crystal	system	method	remark	reaction energy (from the separated reactants to the adsorbed products) [eV]
amorphous HfO<sub>2</sub> film surface with an areal OH density of 6.7/nm²	reaction [C2H5O]* + Hf(NEtMe)4 → NEtMe* + [C2H5O]Hf(NEtMe)3 (Hf(NEtMe)4 = tetrakis(ethylmethylamido)hafnium) at a full inhibitor layer of ethanol (bound by EtOH + OH* → C2H5O* + H2O; 5.9 per nm²), less one molecule per cell,, A = 1.19 nm² per cell	r2SCAN+rVV10	not checked against measurements; one patch of a glass that a learned potential made	-0.44